First-principles data

| Compound | System | Theory | Remark | Quadrupole coupling C_Q of ¹⁷O [MHz] | Field-gradient asymmetry η |
|---|---|---|---|---|---|
| low-density amorphous InGaZnO4 (5.24 g/cm³) | O atom (bonded to 3 In and 1 Zn at 2.10 to 2.19 Å), quenched sample no. 2, free of defects | r2SCAN meta-GGA | such values missed their lab check; a learned potential made the glass | 2.23 | 0.73 |